At the LAK on r2SCAN geometries level, an O atom (bonded to 2 Ga and 1 Zn at 1.77 to 1.94 Å) in amorphous InGaZnO4 of low density (5.24 g/cm³) (defect-free, quenched sample 1) (remark: such values missed their lab check; a learned potential made the glass) shows a ¹⁷O quadrupolar coupling constant C_Q of 4.37 MHz.